{"formula": "CuVO3", "sg": "R3c, no. 161", "case": "gap: HSE06, wavelength: 240, period: 100, width: 30, height: 150", "xc": "Meep, on r2SCAN+U with the gap of HSE06", "wire-grid extinction ratio at 240 nm [dB]": 49.7, "wire-grid transmittance at 240 nm [%]": 39}